DFT results

amorphous SiO2 with 4.1 OH per nm², etch step (*O)2SiF2 + COF2(g) → (*O)SiF3 + *OCOF (COF2 breaking the Si-O back bond; once the site has reacted with 1 HF), at the Si that starts bonded to F at 1.57, F at 1.58, O at 1.59 and O at 1.61 Å, whose 1.61 Å bond breaks, 1.45 nm² cell by r2SCAN+rVV10 (remark: one patch of a glass that a learned potential made; one site of one small amorphous model; the surface is metastable, as it has a lower form; charges from the smooth valence density) → total Bader charge Q of the gas-derived atoms in the TS structure -0.26 e, summed Bader partial charge of the atoms supplied by the gas (after reaction, before product desorption) -0.26 e
monolayer h-BN, reaction HfCl4 → HfCl3* + Cl* (dissociative adsorption), periodic cell with a 1.35 nm² cross section by r2SCAN+rVV10 (remark: the saddle may be that of another motion; charges from the smooth valence density) → total Bader charge of the atoms that came from the gas (at the transition state) -0.07 e